First-principles data

According to DFT-r2SCAN, a Sn atom occupying a Ga lattice site neighboring a Mn atom occupying a Ga lattice site in Ga1 N1 (in its lowest form at each charge) (remark: not checked against measurements) has a relaxation volume in charge state 0 of 10.4 Å^3, a biaxial strain coefficient of the formation energy, (001) plane, tensile strain positive, charge state q = 0 of -195 meV/%, a strain derivative of the defect formation energy for uniaxial stress along [100] (tensile strain positive), charge state 0, minimum over defect orientations of -70 meV/% and a maximum ∂E<sub>form</sub>/∂ε over orientations, uniaxial tension along [100] with lateral relaxation, charge state 0 of -59 meV/%.
At the HSE06 on r²SCAN geometries level, a Zn atom (neighbours O at 1.94, 1.95, 1.99 and 2.04 Å; nearest metal Zn at 2.76 Å; 2.49 Å from the defect) at interstitial H (charge +1; as a hydroxyl; nearest metals Zn at 2.2 Å, Zn at 2.4 Å, Zn at 2.5 Å, Zn at 2.6 Å and Zn at 3.0 Å) in a-InZnO (In:Zn = 1:5) (remark: such values missed their lab check; a learned potential made the glass; includes a lasting rearrangement of the glass) shows a ⁶⁷Zn C_Q of 21.8 MHz and a quadrupolar asymmetry of 0.65.